Crystal & Space group & Method & Mean hole mass within the layers [mₑ] \\
\hline
InSI & Pmmn & r²SCAN+rVV10 & 0.45 \\
orthorhombic ISY & Pmmn & r²SCAN+rVV10 & 1.25 \\
orthorhombic indium aluminum selenide InAlSe3 & Cmc2_1 & r²SCAN+rVV10 & 1.62 \\
rhombohedral thallium(I) metavanadate (TlVO3) & R-3 & r²SCAN+rVV10 & 0.74 \\
orthorhombic lanthanum(III) iodide (LaI3) & Cmcm & r²SCAN+rVV10 & 0.53 \\
monoclinic Br2NbS2 & C2/m & r²SCAN+rVV10 & 4.16 \\
trigonal GeI2La2 & P-3m1 & r²SCAN+rVV10 & 0.86 \\
rhombohedral thallium pyrovanadate (Tl4V2O7) & R-3m & r²SCAN+rVV10 & 0.44 \\
rhombohedral thallium calcium selenide Tl2CaSe2 & R-3m & r²SCAN+rVV10 & 0.47 \\
tetragonal thallium magnesium selenide Tl2MgSe2 & P-4m2 & r²SCAN+rVV10 & 0.40 \\
tetragonal yttrium oxide iodide (YOI) & P4/nmm & r²SCAN+rVV10 & 0.51 \\